DFT results

transition-state theory on rev-vdW-DF2//r²SCAN+rVV10 predicts that the etch step (*O)3SiH + HF(g) + H2O(g) → (*O)2SiHF + *OH + H2O(g) (HF breaking the Si-O back bond, with H2O as the proton's relay) on α-cristobalite SiO2 (101) slab, Si-H coverage 4.9 nm⁻² (1.63 nm² slab model) (remark: r2SCAN+rVV10 missed its lab check on barriers) has a log10 k (k in s⁻¹, reaction from the adsorbed state, 25 °C) of -1.5, a log10 k (k in s⁻¹, reaction from the adsorbed state, 250 °C) of 3.5 and a log10 k (k in s⁻¹, reaction from the adsorbed state, 600 °C) of 6.2.
transition-state theory on rev-vdW-DF2//r²SCAN+rVV10 gives the reaction Al-N-H* + TaCl5 → Al-N-TaCl4* + HCl (next cycle's ligand exchange; following N-H* + AlMe3 → N-AlMe2* + CH4 and then N-AlMe2* + NH3 → N-AlMe(NH2)* + CH4 and then N-AlMe(NH2)* + NH3 → N-Al(NH2)2* + CH4; the grafted Al is bonded to one N and two NH2 of the surface) on β-Si3N4(0001) with 6.0 NH2 and 6.0 NH per nm² (1.50 nm² cell) (remark: r2SCAN+rVV10 missed its lab check on barriers; a higher saddle may lie on the way; other bonds change too; the products lie above the transition state) a base-10 logarithm of the forward reaction rate constant (s⁻¹) from the adsorbed complex at 100 °C of 2.9, a base-10 logarithm of the forward reaction rate constant (s⁻¹) from the adsorbed complex at 200 °C of 5.2, a base-10 logarithm of the forward reaction rate constant (s⁻¹) from the adsorbed complex at 300 °C of 6.7 and a base-10 logarithm of the forward reaction rate constant (s⁻¹) from the adsorbed complex at 400 °C of 7.8.